Relaxed structures from a DFT study of N on O's site near the interface of Al2O3 on Al0.25Ga0.75N(0001)

They can include metastable forms and reference structures, such as a clean host or a free molecule. Learned potentials proposed many of the starting structures, and made any amorphous part.

A periodic cell (Al71Ga56H4N76O78, net moment 1 μB), relaxed in HSE06:
285
Lattice="11.4785 0 0 -0.4415 11.47 0 -0.3357 -0.4538 23.5157" pbc="T T T"
N 3.501 0.902 0.054
N 5.58 3.184 0.06
N 2.528 4.003 0.123
N 10.949 4.793 0.119
N 7.839 5.495 0.077
N 0.789 10.075 0.093
N 0.358 1.68 0.215
N 8.725 2.398 0.162
N 4.704 6.296 0.211
N 6.912 8.596 0.192
N 6.532 0.168 0.331
N 1.728 7.082 0.29
N 10.03 7.837 0.338
N 3.936 9.336 0.254
N 9.109 10.922 0.332
Ga 2.181 2.188 0.74
Ga 7.348 3.721 0.697
Al 5.18 1.469 0.754
Ga 10.475 3.006 0.761
Ga 4.319 4.468 0.773
Ga 1.218 5.254 0.811
Ga 9.566 5.994 0.816
Ga 6.534 6.765 0.784
Ga 2.556 10.629 0.766
Ga 10.949 11.336 0.818
Al 8.281 0.719 0.89
Al 3.479 7.579 0.852
Ga 0.343 8.343 0.873
Ga 8.659 9.093 0.904
Al 5.656 9.84 0.865
N 5.169 1.398 2.692
N 2.147 2.173 2.712
N 10.51 2.971 2.713
N 7.394 3.728 2.696
N 4.309 4.493 2.734
N 6.516 6.8 2.74
N 3.391 7.564 2.739
N 2.544 10.672 2.728
N 8.237 0.684 2.768
N 1.234 5.303 2.764
N 9.606 6.012 2.771
N 0.384 8.305 2.81
N 8.717 9.091 2.821
N 5.652 9.893 2.752
N 10.941 11.372 2.759
Al 6.498 0.184 3.346
Al 3.437 0.933 3.343
Ga 5.634 3.199 3.328
Ga 0.359 1.699 3.36
Ga 8.73 2.477 3.359
Ga 2.544 3.979 3.352
Ga 10.944 4.748 3.386
Ga 7.825 5.504 3.362
Ga 4.746 6.287 3.355
Al 1.676 7.045 3.382
Ga 10.059 7.805 3.389
Ga 6.945 8.58 3.408
Ga 3.86 9.37 3.352
Ga 0.802 10.117 3.403
Ga 9.157 10.89 3.398
N 6.518 0.179 5.246
N 3.4 0.899 5.26
N 0.309 1.723 5.317
N 8.779 2.477 5.318
N 5.641 3.217 5.285
N 2.54 3.978 5.303
N 10.924 4.708 5.345
N 7.807 5.546 5.315
N 4.79 6.317 5.312
N 1.661 7.036 5.279
N 10.03 7.839 5.339
N 3.835 9.389 5.302
N 0.821 10.128 5.348
N 6.984 8.564 5.358
N 9.168 10.84 5.35
Ga 8.282 0.681 5.927
Ga 5.172 1.431 5.901
Ga 2.093 2.194 5.947
Al 10.501 2.959 5.949
Ga 7.412 3.735 5.919
Ga 4.316 4.509 5.892
Ga 9.6 6.027 5.923
Al 6.526 6.808 5.91
Ga 3.426 7.584 5.917
Ga 0.343 8.328 5.938
Al 8.73 9.086 5.933
Ga 5.628 9.87 5.915
Al 2.547 10.633 5.926
Ga 11.385 -0.08 5.964
Ga 1.219 5.255 5.953
N 4.269 4.498 7.833
N 6.532 6.809 7.798
N 8.751 9.101 7.828
N 2.565 10.61 7.826
N -0.059 -0.049 7.921
N 8.283 0.708 7.885
N 5.158 1.448 7.852
N 2.057 2.23 7.924
N 10.497 2.907 7.859
N 7.436 3.703 7.871
N 1.25 5.228 7.928
N 9.616 6.014 7.864
N 3.431 7.625 7.869
N 0.346 8.317 7.886
N 5.584 9.878 7.862
Ga 5.625 3.237 8.437
Ga 4.757 6.301 8.412
Ga 6.96 8.62 8.438
Ga 6.499 0.195 8.5
Ga 3.394 0.924 8.508
Al 0.329 1.692 8.541
Al 8.747 2.451 8.458
Al 2.571 3.972 8.478
Ga 10.905 4.721 8.503
Ga 7.839 5.526 8.466
Ga 1.678 7.056 8.505
Ga 10.056 7.795 8.504
Al 3.855 9.381 8.467
Ga 0.808 10.097 8.534
Ga 9.193 10.888 8.499
N 8.775 2.474 10.34
N 4.769 6.282 10.331
N 5.603 3.272 10.372
N 2.652 3.983 10.388
N 7.81 5.539 10.414
N 6.938 8.701 10.371
N 3.853 9.417 10.364
N 9.214 10.886 10.445
N 6.46 0.21 10.462
N 3.366 0.894 10.478
N 0.303 1.685 10.492
N 10.874 4.702 10.473
N 1.693 7.032 10.479
N 10.061 7.762 10.45
N 0.85 10.046 10.499
Ga 7.403 3.719 10.913
Ga 1.234 5.203 10.884
Ga 5.122 1.517 11.024
Al 10.457 2.935 11.037
Al 4.384 4.565 10.98
Ga 6.503 6.869 10.957
Ga 3.495 7.6 10.968
Ga 8.747 9.109 10.998
Al 5.593 9.911 10.983
Ga 8.281 0.691 11.052
Ga 2.084 2.233 11.062
Ga 0.339 8.258 11.141
Al 2.553 10.604 11.107
Ga -0.06 -0.181 11.178
Ga 9.537 6.013 11.168
H 8.322 0.718 12.591
O 7.334 3.366 12.745
O 4.743 4.766 12.743
O 1.155 4.993 12.713
O 6.605 7.35 12.721
O 5.334 9.909 12.723
O 4.736 2.026 12.843
O 3.883 7.48 12.768
O 9.072 8.96 12.819
O 10.404 2.979 12.862
O 2.592 10.79 12.903
O 1.877 2.432 12.983
O 9.004 6.113 13.001
O 0.236 7.875 13.042
O -0.24 10.728 12.982
Al 5.691 3.387 13.621
Al 8.163 7.647 13.556
Al 8.756 2.849 13.739
Al 0.51 3.566 13.658
Al 5.327 8.295 13.688
Al 3.998 6.039 13.791
Al 0.837 6.372 13.778
Al 4.167 10.736 13.828
Al 10.579 9.197 13.938
Al 3.324 2.167 13.98
Al 1.14 11.156 14.182
O 8.689 1.279 14.612
O -0.366 5.357 14.588
O 2.413 6.168 14.639
O 6.969 8.563 14.75
O 5.548 0.402 14.81
O 4.149 3.542 14.833
Al 9.333 5.704 14.788
O 5.106 6.78 14.911
O 4.248 9.306 14.856
O 3.103 0.691 14.988
O 9.021 3.955 15.04
O 9.589 7.601 14.983
O 0.44 0.802 15.051
O 6.689 2.914 15.081
O 0.744 9.646 15.111
O 9.483 10.197 15.108
Al 10.168 0.45 15.249
Al 7.048 1.086 15.429
O 0.843 3.358 15.389
O 7.525 5.856 15.527
Al 8.014 9.54 15.831
Al 6.511 7.24 16.004
Al 7.505 4.142 16.174
Al 4.519 0.754 16.349
Al -0.117 4.746 16.32
Al 2.362 6.346 16.408
O 7.281 11.009 16.399
Al 0.549 1.939 16.537
Al 4.032 9.028 16.544
Al 4.359 3.87 16.574
O 2.519 8.097 16.715
O 10.308 1.305 16.759
O 9.75 5.682 16.804
Al 0.985 9.089 16.752
O 0.746 6.146 16.856
Al 9.636 7.46 16.904
O 6.159 1.33 17.029
O 7.985 8.176 16.976
O 3.834 2.277 17.119
O 5.934 4.429 17.222
O 5.308 7.948 17.221
O 3.271 5.116 17.285
O 10.802 8.76 17.288
O 3.96 10.656 17.283
O -0.2 3.42 17.549
O 8.491 3.706 17.663
Al 7.169 0.281 17.921
Al 9.616 2.391 17.945
O 1.519 1.341 17.957
O 1.551 9.797 18.334
O 8.491 1.103 18.639
Al 9.08 5.242 18.557
Al 3.29 2.245 18.799
O 9.71 7.086 18.846
Al 5.052 7.596 18.944
Al 10.286 9.232 18.949
Al 1.517 -0.073 19.037
Al 5.887 4.559 19.039
O 5.906 10.705 19.084
O -0.651 10.95 19.1
O 2.113 3.59 19.218
Al 2.921 5.229 19.241
O 8.686 10.01 19.242
Al 4.085 10.586 19.2
Al 0.281 3.364 19.331
O 4.642 5.929 19.3
O 3.728 8.747 19.268
O 3.438 0.546 19.424
O 1.673 6.57 19.354
O 10.555 2.067 19.477
O 4.796 3.208 19.528
O 10.642 4.836 19.503
Al 1.923 8.379 19.517
Al 9.84 0.397 19.559
O 7.523 5.114 19.579
Al -0.201 6.573 19.687
Al 7.103 9.603 19.732
O 6.476 8.018 19.815
O 0.09 8.423 19.946
N 1.583 -0.363 20.998
O 6.713 2.009 21.233
O 0.546 3.525 21.22
O 3.034 5.052 21.175
O 3.962 10.548 21.198
O 9.291 0.525 21.292
O 2.028 8.597 21.338
O 3.426 2.225 21.441
Al 5.23 2.872 21.417
O 5.78 4.689 21.437
O 8.928 3.766 21.483
Al 7.578 5.041 21.517
O 10.798 6.286 21.457
O 7.218 9.677 21.503
Al 3.212 0.42 21.605
O 7.995 6.84 21.612
O 4.802 7.567 21.604
O 10.002 9.176 21.647
Al 10.587 4.461 21.711
Al 0.429 9.463 21.662
Al 8.329 2.039 21.782
Al 2.239 3.565 21.753
Al 6.605 7.994 21.761
Al 4.455 5.821 21.859
Al 3.651 8.935 21.901
Al 9.604 7.443 22.028
Al 8.734 10.39 22.027
H 0.008 1.216 22.712
H 6.222 -0.299 22.823
H 1.357 6.65 22.788

A periodic cell (Al71Ga56H4N76O78, charge -1), relaxed in HSE06:
285
Lattice="11.4785 0 0 -0.4415 11.47 0 -0.3357 -0.4538 23.5157" pbc="T T T"
N 3.507 0.896 0.053
N 5.584 3.183 0.061
N 2.531 4.002 0.133
N 10.953 4.79 0.138
N 7.842 5.493 0.08
N 0.797 10.075 0.098
N 0.363 1.671 0.217
N 8.725 2.396 0.165
N 4.707 6.292 0.22
N 6.914 8.592 0.199
N 6.532 0.166 0.34
N 1.729 7.081 0.299
N 10.034 7.835 0.341
N 3.939 9.332 0.261
N 9.109 10.919 0.343
Ga 2.107 2.159 0.705
Ga 10.542 2.937 0.725
Ga 7.361 3.712 0.696
Al 5.171 1.466 0.752
Ga 4.313 4.457 0.777
Ga 1.222 5.247 0.818
Ga 9.574 5.985 0.82
Ga 6.538 6.761 0.788
Ga 2.554 10.636 0.768
Ga 10.971 11.41 0.792
Al 8.288 0.72 0.892
Al 3.48 7.576 0.856
Ga 0.346 8.355 0.872
Ga 8.668 9.1 0.906
Al 5.658 9.839 0.868
N 5.174 1.396 2.696
N 2.165 2.175 2.73
N 10.502 2.978 2.725
N 7.393 3.727 2.702
N 4.313 4.493 2.741
N 6.518 6.798 2.746
N 3.393 7.562 2.746
N 2.548 10.669 2.736
N 8.238 0.682 2.774
N 1.237 5.301 2.774
N 9.606 6.014 2.778
N 0.387 8.3 2.814
N 8.717 9.087 2.827
N 5.654 9.89 2.758
N 10.939 11.355 2.776
Al 6.502 0.184 3.344
Al 3.438 0.936 3.341
Ga 0.363 1.696 3.32
Ga 5.636 3.196 3.325
Ga 2.546 3.969 3.349
Ga 8.739 2.478 3.353
Ga 10.943 4.739 3.38
Ga 7.828 5.501 3.361
Ga 4.748 6.283 3.354
Al 1.676 7.041 3.381
Ga 10.062 7.805 3.386
Ga 6.948 8.578 3.407
Ga 3.86 9.37 3.351
Ga 0.799 10.117 3.399
Ga 9.165 10.889 3.394
N 6.519 0.177 5.249
N 3.406 0.894 5.267
N 0.31 1.721 5.311
N 8.778 2.475 5.324
N 5.642 3.215 5.29
N 2.543 3.979 5.31
N 7.808 5.544 5.32
N 4.793 6.315 5.318
N 1.664 7.035 5.284
N 10.032 7.837 5.343
N 3.839 9.386 5.307
N 10.925 4.709 5.351
N 6.985 8.561 5.363
N 0.826 10.124 5.354
N 9.167 10.836 5.356
Ga 8.285 0.68 5.923
Ga 5.173 1.428 5.899
Ga 2.09 2.19 5.934
Al 10.505 2.954 5.937
Ga 7.414 3.732 5.916
Ga 4.317 4.506 5.89
Ga 1.22 5.252 5.949
Ga 9.604 6.025 5.92
Al 6.529 6.805 5.909
Ga 3.428 7.582 5.915
Ga 0.345 8.328 5.935
Al 8.732 9.085 5.931
Ga 5.63 9.868 5.913
Al 2.549 10.631 5.924
Ga 11.388 -0.077 5.951
N 4.271 4.497 7.835
N 6.533 6.808 7.8
N 8.752 9.098 7.831
N 2.568 10.607 7.829
N -0.057 -0.051 7.919
N 8.284 0.705 7.888
N 5.16 1.446 7.856
N 2.058 2.228 7.923
N 10.499 2.905 7.858
N 7.437 3.701 7.873
N 1.251 5.227 7.931
N 9.617 6.012 7.866
N 3.433 7.623 7.872
N 0.348 8.315 7.888
N 5.585 9.877 7.865
Ga 5.627 3.236 8.435
Ga 4.758 6.299 8.411
Ga 6.961 8.619 8.435
Ga 6.501 0.193 8.499
Ga 3.395 0.923 8.504
Al 0.331 1.689 8.534
Al 8.75 2.45 8.453
Al 2.572 3.969 8.473
Ga 10.907 4.717 8.498
Ga 7.841 5.523 8.463
Ga 1.679 7.054 8.503
Ga 10.058 7.793 8.501
Al 3.857 9.379 8.466
Ga 0.809 10.096 8.529
Ga 9.196 10.887 8.493
N 8.777 2.473 10.338
N 4.77 6.28 10.332
N 5.603 3.271 10.373
N 2.653 3.981 10.387
N 7.811 5.538 10.414
N 6.939 8.7 10.372
N 3.855 9.415 10.365
N 9.216 10.883 10.443
N 6.461 0.208 10.464
N 3.367 0.893 10.478
N 0.304 1.682 10.49
N 10.876 4.699 10.473
N 1.695 7.031 10.479
N 10.063 7.76 10.451
N 0.852 10.044 10.498
Ga 7.404 3.717 10.91
Ga 1.235 5.202 10.882
Ga 8.284 0.69 11.047
Ga 5.122 1.516 11.024
Al 10.458 2.933 11.034
Al 4.384 4.563 10.979
Ga 6.505 6.867 10.955
Ga 3.497 7.598 10.967
Ga 8.748 9.107 10.995
Al 5.595 9.909 10.984
Ga 2.084 2.232 11.06
Ga 0.341 8.257 11.141
Al 2.554 10.602 11.106
Ga -0.058 -0.184 11.176
Ga 9.539 6.01 11.166
H 8.329 0.721 12.586
O 7.33 3.362 12.742
O 4.74 4.765 12.744
O 1.162 4.995 12.712
O 6.607 7.347 12.72
O 5.334 9.908 12.725
O 4.732 2.027 12.842
O 3.885 7.48 12.768
O 9.073 8.958 12.817
O 10.403 2.976 12.86
O 2.592 10.785 12.903
O 1.875 2.434 12.981
O 9.006 6.109 13
O 0.239 7.874 13.045
O -0.239 10.722 12.981
Al 5.688 3.384 13.622
Al 8.166 7.644 13.555
Al 8.752 2.844 13.737
Al 0.507 3.57 13.659
Al 5.33 8.293 13.69
Al 3.998 6.04 13.792
Al 0.838 6.371 13.782
Al 4.165 10.732 13.831
Al 10.579 9.192 13.942
Al 3.32 2.168 13.982
Al 1.138 11.155 14.183
O 8.683 1.273 14.608
O -0.365 5.344 14.579
O 2.414 6.175 14.639
O 6.971 8.562 14.745
O 5.543 0.402 14.809
O 4.15 3.54 14.836
Al 9.334 5.7 14.791
O 5.109 6.779 14.907
O 4.25 9.303 14.861
O 3.099 0.691 14.985
O 0.437 0.804 15.045
O 9.017 3.95 15.035
O 9.596 7.601 14.974
O 6.688 2.91 15.079
O 0.748 9.653 15.119
O 9.48 10.197 15.106
Al 10.167 0.45 15.246
Al 7.045 1.081 15.431
O 0.853 3.355 15.386
O 7.522 5.852 15.518
Al 8.014 9.538 15.831
Al 6.515 7.239 16.004
Al 7.501 4.139 16.174
Al -0.113 4.742 16.32
Al 4.515 0.755 16.354
Al 2.36 6.356 16.412
O 7.271 11.003 16.395
Al 0.551 1.936 16.542
Al 4.355 3.87 16.582
Al 4.032 9.029 16.553
O 10.304 1.31 16.748
O 2.513 8.108 16.72
O 9.749 5.683 16.786
O 0.741 6.151 16.841
Al 0.987 9.115 16.772
Al 9.645 7.46 16.903
O 6.157 1.327 17.028
O 7.987 8.165 16.962
O 3.83 2.274 17.123
O 5.934 4.425 17.223
O 5.31 7.945 17.219
O 3.272 5.123 17.276
O 10.804 8.764 17.282
O 3.957 10.658 17.284
O -0.199 3.415 17.54
O 8.492 3.708 17.655
Al 7.165 0.274 17.923
Al 9.618 2.393 17.942
O 1.514 1.331 17.958
O 1.552 9.813 18.362
O 8.49 1.106 18.619
Al 9.077 5.246 18.552
Al 3.285 2.242 18.809
O 9.705 7.097 18.831
Al 5.053 7.594 18.947
Al 10.271 9.224 18.949
Al 5.887 4.556 19.05
Al 1.492 -0.058 19.08
O 5.896 10.708 19.089
O -0.673 10.941 19.068
O 2.111 3.593 19.195
O 8.666 10.003 19.215
Al 4.071 10.582 19.214
Al 0.275 3.38 19.334
Al 2.92 5.224 19.253
O 4.642 5.927 19.292
O 3.725 8.739 19.255
O 3.421 0.54 19.433
O 1.675 6.568 19.353
O 10.555 2.068 19.47
O 4.792 3.206 19.525
O 10.642 4.852 19.458
Al 1.918 8.377 19.525
Al 9.829 0.395 19.551
O 7.525 5.116 19.574
Al -0.206 6.573 19.688
Al 7.096 9.611 19.749
O 6.472 8.023 19.819
O 0.087 8.42 19.935
N 1.469 -0.222 21.061
O 6.722 2.032 21.229
O 0.555 3.576 21.198
O 3.041 5.042 21.175
O 3.953 10.539 21.19
O 9.249 0.513 21.263
O 2.024 8.617 21.334
O 3.424 2.223 21.438
Al 5.227 2.867 21.432
O 5.783 4.693 21.431
O 10.785 6.278 21.45
H 0.776 0.418 21.466
O 8.938 3.771 21.484
Al 7.585 5.04 21.523
O 7.226 9.672 21.514
Al 3.181 0.403 21.602
O 7.998 6.842 21.613
O 4.799 7.564 21.605
O 10.007 9.186 21.639
Al 0.449 9.52 21.673
Al 8.339 2.036 21.791
Al 2.234 3.558 21.772
Al 10.593 4.457 21.755
Al 6.607 7.992 21.771
Al 4.455 5.816 21.87
Al 3.646 8.933 21.91
Al 9.611 7.453 22.031
Al 8.743 10.401 22.043
H 6.225 -0.301 22.832
H 1.356 6.649 22.797

A periodic cell (Al71Ga56H4N76O78, charge +3), relaxed in HSE06:
285
Lattice="11.4785 0 0 -0.4415 11.47 0 -0.3357 -0.4538 23.5157" pbc="T T T"
N 5.599 3.182 0.038
N 3.529 0.888 0.097
N 2.565 3.973 0.091
N 10.99 4.765 0.139
N 7.883 5.486 0.084
N 6.96 8.625 0.086
N 0.843 10.05 0.126
N 0.381 1.663 0.232
N 8.752 2.401 0.227
N 4.736 6.307 0.179
N 6.566 0.171 0.335
N 1.763 7.063 0.293
N 10.072 7.801 0.342
N 3.984 9.318 0.297
N 9.127 10.898 0.291
Ga 7.379 3.728 0.747
Al 5.227 1.468 0.8
Ga 2.187 2.189 0.78
Ga 10.506 2.994 0.817
Ga 4.341 4.482 0.772
Ga 1.258 5.234 0.829
Ga 9.605 5.973 0.85
Ga 6.573 6.792 0.751
Ga 2.595 10.596 0.831
Ga 10.96 11.316 0.829
Al 8.318 0.7 0.908
Al 3.509 7.557 0.878
Ga 0.369 8.304 0.915
Ga 8.693 9.073 0.886
Al 5.719 9.834 0.875
N 5.186 1.399 2.702
N 2.16 2.169 2.723
N 10.525 2.965 2.744
N 7.399 3.727 2.71
N 4.322 4.493 2.719
N 6.533 6.807 2.708
N 3.405 7.554 2.748
N 5.678 9.887 2.75
N 8.256 0.672 2.774
N 1.252 5.293 2.767
N 9.621 6.001 2.784
N 0.4 8.293 2.827
N 8.733 9.081 2.8
N 2.565 10.665 2.755
N 10.953 11.361 2.758
Al 6.518 0.176 3.36
Al 3.451 0.932 3.365
Ga 0.368 1.687 3.384
Ga 8.737 2.47 3.377
Ga 5.641 3.204 3.351
Ga 2.561 3.978 3.37
Ga 10.959 4.743 3.412
Ga 7.832 5.511 3.371
Ga 4.768 6.286 3.36
Al 1.692 7.034 3.403
Ga 10.066 7.798 3.404
Ga 6.966 8.575 3.416
Ga 3.887 9.356 3.369
Ga 0.811 10.108 3.421
Ga 9.168 10.874 3.41
N 6.513 0.177 5.249
N 3.397 0.901 5.267
N 0.303 1.722 5.329
N 8.769 2.479 5.325
N 5.634 3.222 5.294
N 2.537 3.98 5.309
N 7.799 5.55 5.316
N 4.79 6.316 5.312
N 1.658 7.032 5.29
N 10.023 7.839 5.343
N 3.836 9.383 5.308
N 10.917 4.71 5.358
N 6.983 8.56 5.359
N 0.816 10.125 5.354
N 9.164 10.835 5.353
Ga 8.277 0.681 5.928
Ga 5.17 1.433 5.904
Ga 7.405 3.742 5.928
Ga 4.309 4.514 5.904
Ga 9.59 6.03 5.933
Al 6.52 6.808 5.921
Ga 3.421 7.579 5.925
Ga 0.335 8.324 5.944
Al 8.724 9.084 5.943
Ga 5.627 9.866 5.921
Al 2.545 10.632 5.923
Ga 11.378 -0.083 5.968
Ga 2.088 2.197 5.953
Al 10.489 2.961 5.955
Ga 1.21 5.255 5.963
N 5.143 1.457 7.849
N 4.242 4.507 7.842
N 6.508 6.812 7.809
N 8.727 9.102 7.836
N 2.549 10.613 7.818
N -0.082 -0.044 7.922
N 8.26 0.712 7.882
N 2.037 2.24 7.927
N 10.466 2.917 7.864
N 7.413 3.717 7.881
N 1.216 5.233 7.932
N 9.588 6.026 7.873
N 3.404 7.622 7.879
N 0.319 8.319 7.892
N 5.566 9.875 7.865
Ga 5.602 3.248 8.432
Ga 4.735 6.305 8.42
Ga 6.938 8.619 8.441
Ga 6.477 0.196 8.486
Ga 3.379 0.928 8.483
Al 0.301 1.704 8.518
Al 8.714 2.455 8.455
Al 2.538 3.989 8.475
Ga 10.871 4.732 8.502
Ga 7.817 5.537 8.48
Ga 1.644 7.053 8.504
Ga 10.028 7.803 8.512
Al 3.832 9.382 8.455
Ga 0.791 10.1 8.51
Ga 9.165 10.892 8.487
N 8.717 2.473 10.344
N 4.73 6.289 10.347
N 6.417 0.205 10.444
N 5.564 3.291 10.371
N 2.591 4.013 10.394
N 7.773 5.561 10.443
N 6.905 8.697 10.383
N 3.814 9.418 10.354
N 9.175 10.893 10.435
N 3.344 0.906 10.454
N 0.262 1.71 10.47
N 10.809 4.72 10.477
N 1.631 7.028 10.491
N 10.017 7.78 10.473
N 0.825 10.06 10.475
Ga 7.362 3.735 10.902
Ga 1.157 5.208 10.909
Ga 3.433 7.603 10.927
Ga 8.232 0.686 11.044
Ga 5.101 1.525 10.991
Ga 2.057 2.239 10.979
Al 10.396 2.949 11.003
Al 4.329 4.568 10.968
Ga 6.459 6.882 10.968
Ga 8.704 9.125 10.996
Al 5.556 9.91 10.952
Ga -0.091 -0.153 11.093
Ga 0.3 8.283 11.117
Al 2.523 10.62 11.072
Ga 9.487 6.041 11.197
H 8.203 0.655 12.579
O 5.289 9.864 12.698
O 4.752 2.046 12.82
O 10.342 2.994 12.838
O 7.302 3.466 12.758
O 4.591 4.73 12.762
O 0.939 4.989 12.764
O 6.507 7.363 12.765
O 3.726 7.462 12.751
O 1.888 2.442 12.915
O 8.988 8.996 12.851
O -0.25 10.766 12.899
O 2.571 10.841 12.882
O 8.941 6.206 13.09
O 0.14 7.937 13.065
Al 0.494 3.412 13.557
Al 5.669 3.412 13.614
Al 8.047 7.715 13.596
Al 5.167 8.258 13.626
Al 8.721 2.947 13.741
Al 3.78 5.999 13.738
Al 0.686 6.403 13.795
Al 10.56 9.338 13.8
Al 4.147 10.72 13.768
Al 3.333 2.2 13.897
Al 1.569 -0.227 14.103
O 8.659 1.338 14.525
O 5.516 0.397 14.736
O 2.251 6.136 14.676
O 0.348 0.945 14.786
O 4.897 6.705 14.848
O 4.171 9.285 14.81
O 4.141 3.469 14.902
O 10.979 5.737 14.855
Al 9.196 5.804 14.87
O 6.865 8.49 14.921
O 3.047 0.812 14.959
Al 10.119 0.472 15.095
O 6.678 2.908 15.075
O 8.994 4.036 15.078
O 0.76 9.774 15.097
O 9.505 10.21 15.052
O 9.203 7.679 15.238
Al 7.044 1.058 15.327
O 0.677 3.455 15.302
O 7.393 5.838 15.7
Al 8.08 9.485 15.85
Al 6.202 7.095 15.889
Al 4.503 0.866 16.21
Al 7.459 4.086 16.227
Al 0.494 1.93 16.346
O 7.315 11.025 16.27
Al -0.209 4.759 16.354
Al 2.258 6.259 16.454
Al 3.918 9.016 16.481
O 10.288 1.234 16.645
Al 4.327 3.818 16.637
O 2.442 8.034 16.699
Al 0.944 9.05 16.655
O 6.131 1.267 16.961
O 9.628 5.713 17.005
Al 9.509 7.479 17.047
O 3.592 10.739 17.037
O 0.747 5.951 17.173
O 5.224 7.938 17.173
O 3.852 2.241 17.308
O 5.913 4.35 17.29
O 3.283 5.104 17.311
O 10.847 8.651 17.265
O 1.475 1.039 17.496
O -0.204 3.333 17.52
O 8.141 8.669 17.492
O 8.491 3.571 17.664
Al 7.206 0.252 17.801
Al 9.664 2.285 17.86
Al 2.573 -0.139 17.964
O 1.445 9.762 18.29
O 8.492 1.045 18.616
Al 9.075 5.033 18.598
Al 5.072 7.585 18.92
O 6.106 10.514 18.911
O 9.801 7.211 19.016
Al 10.408 8.915 18.959
Al 3.589 2.283 19.099
Al 5.951 4.578 19.087
O 2.192 3.489 19.223
Al 2.943 5.21 19.23
O 3.805 8.851 19.234
Al 7.529 9.311 19.231
O 3.648 0.416 19.328
Al 0.329 3.304 19.3
O 4.669 5.915 19.302
O 9.266 10.197 19.318
O 10.64 1.944 19.385
O 1.779 6.604 19.442
O 10.673 4.784 19.478
Al 2.008 8.423 19.524
Al 4.437 10.539 19.548
O 7.59 5.066 19.603
Al 9.754 0.483 19.679
O 4.998 3.187 19.661
Al -0.093 6.476 19.686
O 6.581 7.902 19.667
O 0.236 8.457 20.026
O 0.861 0.323 20.441
O 7.462 9.573 21.143
N 1.513 -0.352 21.202
O 0.569 3.478 21.184
O 3.102 4.985 21.151
O 6.767 1.926 21.294
O 3.437 2.134 21.289
O 2.154 8.74 21.333
O 4.134 10.575 21.33
O 9.335 0.548 21.378
Al 5.366 2.891 21.54
O 8.981 3.731 21.494
O 5.856 4.71 21.463
O 10.894 6.236 21.455
O 4.868 7.584 21.512
Al 7.646 5.03 21.581
O 8.069 6.802 21.579
Al 6.713 8.01 21.606
Al 2.262 3.526 21.73
O 10.092 9.103 21.697
Al 3.335 0.399 21.761
Al 10.641 4.416 21.762
Al 4.502 5.825 21.836
Al 0.457 9.291 21.766
Al 8.362 2.035 21.887
Al 9.665 7.375 22.038
Al 3.756 8.906 21.994
Al 8.787 10.33 21.985
H -0.01 1.244 22.733
H 6.261 -0.265 22.829
H 1.379 6.601 22.791
